The initial uptake of SiH3Cl with no inhibitor on (100)-oriented Ge substrate (2×1, every dimer atom bonded to one H) relative to an amorphous SiO2 substrate (4.1 OH/nm²) (precursor at 10 Pa) was studied in transition-state theory on optB88-vdW//r²SCAN+rVV10 (no better than guessing on published processes) (remark: r2SCAN+rVV10 missed its lab check on sticking probabilities; first steps on ideal surfaces, not a film's selectivity; one patch of a glass that a learned potential made; the slab has a lower form; this approach missed its lab check on selectivity), where its common logarithm of the H-terminated Ge to SiO2 uptake-rate ratio at T = 400 °C equals -4.2, its common logarithm of the H-terminated Ge to SiO2 uptake-rate ratio at T = 500 °C equals -3.4 and its common logarithm of the H-terminated Ge to SiO2 uptake-rate ratio at T = 600 °C equals -2.8.